Computed values

PET-MAD-S 1.6 (machine-learned potential) run on Pb3HgTe4 (P4/mmm) finished: elastic stiffness c44 = 11.02 GPa, Hill-averaged Poisson ratio = 0.291, isotropic aggregate VP = 2.803 km s⁻¹, transverse sound velocity vt of the polycrystalline aggregate = 1.520 km s⁻¹, elastic Debye temperature θD = 156.5 K
PET-OMAD-S (machine-learned potential) run on CuIn3Sb2Te2 (P-4m2), -1% [100] uniaxial strain (remark: without LO-TO splitting) finished: maximum zone-center phonon frequency (no LO-TO splitting) = 183 cm^-1
PBEsol run on fcc Ir (Fm-3m), -0.8% [110] uniaxial strain finished: intrinsic resistivity at 300 K = 4 μΩ·cm [experiment: unstrained Ir (ccp, Fm-3m): resistivity = 4.71 μΩ cm (273 K)]
PBEsol run on WRuCoNi (Pmmm) finished: K0 = 301 GPa